First-principles data

With r2SCAN, we obtain for monoclinic Sr3PdGa10O20 [C2/m, #12] an elastic constant (C44) of 66.1 GPa, an elastic constant (C55) of 54.5 GPa, an elastic constant (C66) of 33.5 GPa, an elastic constant (C15) of 7.9 GPa, an elastic constant (C25) of 11.3 GPa and an elastic constant (C35) of -2.4 GPa. Calculations on monoclinic TiSbS4 [C2/m, #12] with r²SCAN+rVV10 yield an elastic constant (C44) of 40.9 GPa, an elastic constant (C55) of 30.0 GPa, an elastic constant (C66) of 22.8 GPa, an elastic constant (C15) of -10.7 GPa, an elastic constant (C25) of -13.2 GPa and an elastic constant (C35) of -38.5 GPa. Calculations on triclinic Rh4IrPt5 [P-1, #2] with r2SCAN yield an elastic constant (C44) of 135 GPa, an elastic constant (C55) of 121 GPa, an elastic constant (C66) of 117 GPa, an elastic constant (C14) of 3.6 GPa, an elastic constant (C15) of 11.4 GPa and an elastic constant (C16) of -18.7 GPa. Calculations on triclinic LAO [P-1, #2] with r2SCAN yield an elastic constant (C44) of 37.7 GPa, an elastic constant (C55) of 36.6 GPa, an elastic constant (C66) of 49.4 GPa, an elastic constant (C14) of 1.0 GPa, an elastic constant (C15) of 15.3 GPa and an elastic constant (C16) of -17.3 GPa. With r2SCAN, we obtain for tetragonal V4FeRu5 [P4/mmm, #123] an elastic constant (C11) of 374 GPa, an elastic constant (C12) of 191 GPa, an elastic constant (C13) of 179 GPa, an elastic constant (C33) of 372 GPa, an elastic constant (C44) of 105 GPa and an elastic constant (C66) of 114 GPa. Calculations on monoclinic La6SnS5 [C2/m, #12] with r²SCAN+rVV10 yield an elastic constant (C44) of 62.7 GPa, an elastic constant (C55) of 63.5 GPa, an elastic constant (C66) of 44.0 GPa, an elastic constant (C15) of -27.5 GPa, an elastic constant (C25) of 26.3 GPa and an elastic constant (C35) of 0.0 GPa. With r2SCAN, we obtain for Zr2CuSb3 [P-4m2] an elastic constant (C11) of 155 GPa, an elastic constant (C12) of 70.2 GPa, an elastic constant (C13) of 65.6 GPa, an elastic constant (C33) of 166 GPa, an elastic constant (C44) of 36.0 GPa and an elastic constant (C66) of 88.9 GPa. With r²SCAN+rVV10, we obtain for SrPdTe [P63/mmc] an elastic constant (C11) of 129 GPa, an elastic constant (C12) of 74.2 GPa, an elastic constant (C13) of 29.7 GPa, an elastic constant (C33) of 73.8 GPa and an elastic constant (C44) of 26.5 GPa. Calculations on Sn2P2Se6 [Pc] with r²SCAN+rVV10 yield an elastic constant (C46) of -1.2 GPa. Calculations on monoclinic La2Zn2Al [C2/m, #12] with r2SCAN yield an elastic constant (C11) of 85.2 GPa, an elastic constant (C12) of 40.0 GPa, an elastic constant (C13) of 26.9 GPa, an elastic constant (C22) of 93.1 GPa, an elastic constant (C23) of 25.2 GPa and an elastic constant (C33) of 90.4 GPa. Calculations on monoclinic Y3PdTe2 [C2/m, #12] with r²SCAN+rVV10 yield an elastic constant (C11) of 102 GPa, an elastic constant (C12) of 40.2 GPa, an elastic constant (C13) of 46.5 GPa, an elastic constant (C22) of 96.5 GPa, an elastic constant (C23) of 48.4 GPa and an elastic constant (C33) of 92.3 GPa. With r2SCAN, we obtain for monoclinic RbCdB3O6 [C2/c, #15] an elastic constant (C11) of 98.3 GPa, an elastic constant (C12) of 47.7 GPa, an elastic constant (C13) of 29.3 GPa, an elastic constant (C22) of 91.9 GPa, an elastic constant (C23) of 25.2 GPa and an elastic constant (C33) of 49.1 GPa. With r²SCAN+U, we obtain for triclinic CoFeF6 [P-1, #2] an elastic constant (C44) of 55.6 GPa, an elastic constant (C55) of 46.7 GPa, an elastic constant (C66) of 21.7 GPa, an elastic constant (C14) of -30.3 GPa, an elastic constant (C15) of -4.7 GPa and an elastic constant (C16) of 2.7 GPa. Calculations on orthorhombic Y3PSe2 [Immm, #71] with r2SCAN yield an elastic constant (C44) of 37.2 GPa, an elastic constant (C55) of 82.9 GPa and an elastic constant (C66) of 36.3 GPa. With r2SCAN, we obtain for hexagonal Ta7Ir6B8 [P6/m, #175] an elastic constant (C11) of 558 GPa, an elastic constant (C12) of 157 GPa, an elastic constant (C13) of 280 GPa, an elastic constant (C33) of 367 GPa and an elastic constant (C44) of 182 GPa. With r2SCAN, we obtain for orthorhombic Mg2PdPt5 [Pbam, #55] an elastic constant (C11) of 307 GPa, an elastic constant (C12) of 111 GPa, an elastic constant (C13) of 161 GPa, an elastic constant (C22) of 305 GPa, an elastic constant (C23) of 162 GPa and an elastic constant (C33) of 258 GPa. With r2SCAN, we obtain for orthorhombic CuGaCl4 [Pna21, #33] an elastic constant (C44) of 6.8 GPa, an elastic constant (C55) of 5.1 GPa and an elastic constant (C66) of 8.1 GPa. With r2SCAN, we obtain for hexagonal Sc4GaC2Bi [P-6m2, #187] an elastic constant (C11) of 196 GPa, an elastic constant (C12) of 67.4 GPa, an elastic constant (C13) of 40.6 GPa, an elastic constant (C33) of 185 GPa and an elastic constant (C44) of 51.6 GPa. With r2SCAN, we obtain for Sr3Al2Si4 [C2/m] an elastic constant (C46) of -5.7 GPa. Calculations on NbCrFe [Imma] with r2SCAN yield an elastic constant (C44) of 95.6 GPa, an elastic constant (C55) of 80.7 GPa and an elastic constant (C66) of 64.8 GPa. Calculations on triclinic Mg7(HPO4)4(PO4)2 [P-1, #2] with r2SCAN yield an elastic constant (C45) of -2.7 GPa, an elastic constant (C46) of -3.1 GPa and an elastic constant (C56) of -1.9 GPa. Calculations on monoclinic Ag2Sn2Te3 [P21/c, #14] with r²SCAN+rVV10 yield an elastic constant (C46) of -3.9 GPa. Calculations on orthorhombic Ta3Mo13 [Amm2, #38] with r2SCAN yield an elastic constant (C11) of 409 GPa, an elastic constant (C12) of 157 GPa, an elastic constant (C13) of 216 GPa, an elastic constant (C22) of 470 GPa, an elastic constant (C23) of 155 GPa and an elastic constant (C33) of 411 GPa. Calculations on rhombohedral SrHgO2 [R-3m, #166] with r2SCAN yield an elastic constant (C11) of 79.3 GPa, an elastic constant (C12) of 34.2 GPa, an elastic constant (C13) of 51.0 GPa, an elastic constant (C33) of 197 GPa, an elastic constant (C44) of 3.4 GPa and an elastic constant (C14) of -1.6 GPa.